First-principles data

With DFT-PBEsol, we obtain for a (110)-oriented LiAsSe₂ surface (space group C2/m, no. 12) (16.2 Å film) an electron affinity χ of 4.8 eV.
Calculations on a nanosheet of MoWSe₄ with DFT-PBEsol yield an electron affinity χ of 3.7 eV.